Crystal & Space group & Case & Method & Remark & Surface energy γ [J/m^2] \\
\hline
Rh$_7$Co$_2$ (0001) & P-31m, No. 162 & 12.8 Å film & PBEsol & not the ground state & 2.16 \\
Hf3ZrCN2 & R3m & (11-20) surface, 6.4 Å film & LDA & doubtful: it includes the strain energy of another functional's geometry & 3.01 \\
ZrAu & P4/nmm & (001) surface, 12.6 Å film & r2SCAN+SOC & doubtful: it includes the strain energy of another functional's geometry & 2.20 \\
MgPd$_2$Ag$_6$ (001) & C2/m, No. 12 & 12.0 Å film & r²SCAN & - & 1.15 \\
TiWB$_2$ (110) & Amm2, No. 38 & 6.6 Å film & rVV10 & doubtful: it includes the strain energy of another functional's geometry & 3.38 \\
Ag2ZnF5 & Cmcm & (001) surface, 5.3 Å film & PBEsol & - & 0.28 \\
Ti$_6$Pb$_2$O (10-10) & P-3m1, No. 164 & 20.6 Å film & r2SCAN+rVV10 & - & 1.57 \\
Ta6Ru5Rh & C2/m & (100) surface, 18.7 Å film & r²SCAN & - & 3.00 \\
Mo3Ag & Cmmm & (010) surface, 4.3 Å film & PBEsol & - & 2.20 \\
Y$_2$ScAu (010) & Imm2, No. 44 & 12.7 Å film & r²SCAN & - & 1.04 \\
Hf2Ni2Ga & P4/mbm & (100) surface, 10.3 Å film & HSE06 & doubtful: it includes the strain energy of another functional's geometry & 2.26 \\
Hg$_2$ZnSe$_3$ (11-20) & P3m1, No. 156 & 10.5 Å film & Stillinger-Weber (force field) & - & 0.62 \\
CaLaNiCu & Amm2 & (110) surface, 4.3 Å film & PET-OMat-S (machine-learned potential) & - & 0.71 \\
CaZn$_2$Al$_2$ (110) & P4/nmm, No. 129 & 6.2 Å film & HSE06 & doubtful: it includes the strain energy of another functional's geometry & 1.06 \\
Mg$_3$Zn$_2$In (110) & P4/mmm, No. 123 & 6.9 Å film & r²SCAN & doubtful: the cells may differ in a second way, such as a distortion that only some of them made, so their differences needn't come from the stated change & 0.74 \\
La$_2$STe$_2$ (010) & Cmc2$_1$, No. 36 & 8.8 Å film & HSE06 & - & 0.72 \\